Q: What does PBE+D3 give for monoclinic Al6AsSb5 [Cm]?
A: The electron effective mass is 0.12 m_e.

Q: What does AM05 give for cubic SnNiAg2 [Fm-3m]?
A: The density of states within about 0.2 eV of the Fermi level is 0.495 states/eV per atom and the mean Fermi velocity is 6.620 10⁵ m/s.

Q: What does WC give for trigonal Mg3Se2Te [P3m1] (-0.75% biaxial strain parallel to (0001))?
A: The volume is 28.6 Å³/atom.

Task: estimate the MACE-MPA-0 (machine-learned potential) result for hexagonal PbZnTi4C2 [P-6m2] (uniaxially strained by -3% along [11-20], zero transverse strain).
Answer: energy relative to the unstrained cell 11.86 meV/atom and uniaxial stress, positive in tension -8.855 GPa